Calculated properties

Calculations on the reaction Si2H6* → SiH3SiH2* + H* on Si-terminated Mo5Si3(110) with r2SCAN+rVV10//rev-vdW-DF2 (remark: the same calculation in rev-vdW-DF2 missed its lab check; it probably has a faster way to split; no saddle, as the path falls straight to the products; a reactant or product has no intact minimum) yield an energy of the proposed path's top relative to the gas-phase reactant of -1.44 eV. With r2SCAN+rVV10, we obtain for HfO2 (amorphous, initially bare) after HBr adsorption to a surface coverage of 2.5 per square nanometer (1.20 nm² cell) (remark: a rebuilt layer, which a real surface needn't reach; one patch of a glass that a learned potential made) a mean Bader charge (added Br bonded to 2 Hf) of -0.66 e and a mean Br-Hf bond length (added Br bonded to 2 Hf) of 2.832 Å. With a collision-limit estimate on r2SCAN-D4//PBE0-D3(BJ), we obtain for the gas-phase reaction MoF3(OH)2 → MoF2(OH)2 + F (remark: not checked against measurements) a log10 of an upper bound on the high-pressure rate constant in s⁻¹ (200 °C) of -32.6, a log10 of an upper bound on the high-pressure rate constant in s⁻¹ (300 °C) of -23.8 and a log10 of an upper bound on the high-pressure rate constant in s⁻¹ (400 °C) of -17.7. Calculations on Rh on Au's site in Au in Fm-3m with RPBE (remark: the same calculation in PBEsol missed its lab check) yield an isotropic principal value of the elastic dipole (positive if it expands the crystal) of -3.3 eV. Calculations on 2L α-In2Se3 (tetrahedral sides outward, AbBcA/BaCcB → AbBcA/CbAaC sliding) (at +4% biaxial strain, sites lettered from the bottom, anions in capitals) with rev-vdW-DF2 (remark: not checked against measurements; rough, as the gap is nearly or fully closed; sensitive to the choice of valence shells) yield an interlayer binding energy of 17.88 meV/Å² and a peak interlayer shear stress of 423 MPa. Calculations on the gas-phase reaction e + ReO3Cl → ReO3 + Cl⁺ + 2e with PBE0-D3(BJ)//ωB97X-D3(BJ) (remark: not checked against measurements) yield a thermochemical threshold energy at 0 K of 17.20 eV. With HISS + one-dimensional multiphonon theory with HSE06 coupling, we obtain for Vac_Zn in InGaZnO4 in P2/m (with its cations ordered, net spin 1 μB at charge +1 and 0 μB at charge 0) (remark: one charge is never the lowest (negative U); other routes probably dominate; such values missed their lab check badly, and real capture can be far faster) a direct multiphonon capture cross-section at 300 K (electron capture at charge +1) of 1.3e-15 cm². Calculations on one H2 molecule on free-standing monolayer h-BN with a single N vacancy (the relaxed defect's two sides differ, and one is called the upper, in its physisorption well on the upper side) with RPBE-D3(0) on r2SCAN+rVV10 geometries (remark: the molecule can also react with the sheet) yield a net spin moment of 1 μB. Calculations on the gas-phase dissociation MoO2Cl(OMe)⁻ → MoOCl(OMe)⁻ + O with ωB97M-V//ωB97X-D3(BJ) (remark: not checked against measurements; unsure, as CCSD(T) disagrees) yield a dissociation energy at 0 K of 6.52 eV. Calculations on a surface Ta atom (bonded to 10 Ta, and to O of the adsorbate; level with the adsorbate-free surface's top heavy atom; one of 2 alike) beside reacted H2O (split into OH (on Ta) and H (on Ta)) on adsorbate-free Ta(110) (coverage 0.81 per nm²) with r2SCAN on r2SCAN+rVV10 geometries (remark: other products may be lower) yield a Bader charge of Ta (ground state) of 0.13 e, a Bader charge of Ta (with the core hole, counting its charge) of -0.56 e and a range of the initial-state Ta 4f7/2 shifts over the like atoms (highest less lowest) of 0.17 eV. With CCSD(T)//ωB97X-D3(BJ), we obtain for the gas-phase dissociation GaMe(OMe)2 → Ga(OMe)2 + CH3 (remark: not checked against measurements) a bond dissociation energy at 0 K of 3.32 eV. With r²SCAN, we obtain for the 36 In atoms in amorphous In-Ga oxide (In:Ga = 1:1) (defect-free, quenched sample 2) (remark: such values missed their lab check, which had only other elements; a learned potential made the glass) a mean size of the quadrupole coupling C_Q of ¹¹⁵In (over all) of 219 MHz, a mean size of the quadrupole coupling C_Q of ¹¹⁵In (over the 13 bonded to 5 O) of 219 MHz and a mean size of the quadrupole coupling C_Q of ¹¹⁵In (over the 23 bonded to 6 O) of 219 MHz. Calculations on gaseous HfH2F (name: fluorodihydridohafnium) with ωB97M-V//ωB97X-D3(BJ) (remark: a structure keeps a stray imaginary mode) yield a change in the cation's energy on relaxing from the neutral's geometry of -0.56 eV and a change in the anion's energy on relaxing from the neutral's geometry of -0.04 eV. With optB88-vdW//rev-vdW-DF2, we obtain for the reaction Ru(cymene)(tmm)* + O* → Ru(cymene)* + CH2C(CH2)CH2O* on Ru(0001) (cymene: p-cymene, tmm: trimethylenemethane) (remark: this method puts whole depositions too far uphill) a reaction energy (each species adsorbed separately) of -1.77 eV. Calculations on a surface Ru atom (bonded to H, 6 Al and 4 Ru, and to Al of the adsorbate; 0.1 Å above the adsorbate-free surface's top heavy atom; one of 2 alike) beside intact adsorbed AlH3(NMe3) on bare RuAl(110) (coverage 1.00 per nm²) with r2SCAN+rVV10 (remark: partly dissociated, with a bond stretched by over 18%) yield a bond length Ru-H of 1.66 Å, a shortest bond length Ru-Al of 2.56 Å, a longest bond length Ru-Al of 2.69 Å, a shortest bond length Ru-Ru of 2.92 Å, a longest bond length Ru-Ru of 3.09 Å and a bond length Ru-Al (to the adsorbate) of 2.52 Å. With rev-vdW-DF2, we obtain for CH3NC(CH3)(O)NCH3 adsorbed on Co(0001) a shortest bond from adsorbate N to surface Co of 1.96 Å, a shortest bond from adsorbate O to surface Co of 1.87 Å, a longest C-N bond length within the adsorbate of 1.53 Å, a C-C bond length within the adsorbate of 1.52 Å and a C-O bond length within the adsorbate of 1.36 Å. With HSE06-D3(BJ)//r2SCAN+rVV10, we obtain for a neutral C atom on Si's site in clean Si(001)-2×1, calculated in a cell of four dimers (1.18 nm² cell) (remark: its electronic state is in doubt; its k-points omit Γ, so the gap may be too wide) a calculated gap of the thin slab with its surface states (with C in the second atomic layer) of 0.60 eV, a highest occupied level of the slab (with C in the second atomic layer, relative to vacuum) of -5.39 eV and a lowest unoccupied level of the slab (with C in the second atomic layer, relative to vacuum) of -4.79 eV. With rev-vdW-DF2, we obtain for the elementary step Rh(CH3)Cl2* + H* → RhCl2* + CH4* on Al/Rh-terminated RhAl(110) a Rh-C distance in the transition state (breaking bond) of 2.17 Å, a C-H distance in the transition state (forming bond) of 1.65 Å, a magnitude of the transition state's imaginary frequency (rigid slab) of 844 cm-1, a net Bader charge on the adsorbate in the transition state of -1.33 e and a zero-point correction to the forward barrier of -0.02 eV. Calculations on V_O defect in the interface region of a-Al2O3 on a-InGa3Zn2O8 (2.6 Å into the amorphous InGa3Zn2O8 from interface 1, total charge +1, reaction: H in the O vacancy → the vacancy + H on a nearby anion) with HSE06 (remark: one path at one site in one model; the products have a lower arrangement; not checked against measurements) yield a reverse barrier of 0.92 eV and a reaction energy (final less initial state) of 0.01 eV. Calculations on Si_N in GaN (net spin 2 μB at charge +1 and 1 μB at charge 0) with DD-r2SCAN (remark: one charge is never the lowest (negative U); the same atoms are lower as another defect) yield a mass-weighted displacement ΔQ between the charge states (+1/0) of 1.55 amu^½ Å and a largest displacement of an atom between the charge states (+1/0) of 0.10 Å. With RPBE, we obtain for Mg_Co in CoSi2 in Fm-3m (remark: not checked against measurements) a formation energy relative to that of Mg's most stable site (extreme Co-rich limit, where a native defect costs no energy) of 1.78 eV, a formation energy relative to that of Mg's most stable site (extreme Si-rich limit, where a native defect costs no energy) of 0.51 eV and a formation energy relative to that of Mg's most stable site (chemical potentials midway between their two extremes) of 1.10 eV. Calculations on the self-trapped-hole peroxide state (q = +2) in a-In-Ga-Zn-O with In:Ga:Zn = 1:3:2 (charge +2, as a peroxide ion, with O bonded to Ga at 1.87 Å, In at 2.21 Å, and O bonded to Zn at 1.92 Å, In at 2.56 Å) with r²SCAN (remark: a learned potential made the glass; the holes would rather be in the valence band) yield a O-O bond length of 1.493 Å, a highest harmonic wavenumber of the defect's atoms, with the host held of 869 cm-1 and a mean Bader charge of that O of -0.70 e. With r²SCAN, we obtain for NiPdSi in P-62m (r2SCAN structure) a ballistic conductance per area (across the (0001) plane) of 0.448 ×10¹⁵ S/m², a ballistic conductance per area (across the (10-10) plane) of 0.359 ×10¹⁵ S/m², a ballistic conductance per area (across the (11-20) plane) of 0.366 ×10¹⁵ S/m² and a ballistic conductance per area (across the (10-11) plane) of 0.416 ×10¹⁵ S/m². Calculations on Au_i in rutile SnO2 in P4_2/mnm with DD-RSH-CAM (remark: a lower state may be missing; this method missed its lab check on levels) yield a zero phonon line (hole capture at charge +2) of 2.23 eV, a relaxation energy (hole capture at charge +2) of 1.42 eV, a mean phonon energy (hole capture at charge +2) of 51 meV, a lower bound on the Huang Rhys factor (hole capture at charge +2) of 27.8, a classical barrier to nonradiative capture (hole capture at charge +2) of 0.12 eV and an emission peak if radiative (hole capture at charge +2) of 0.81 eV.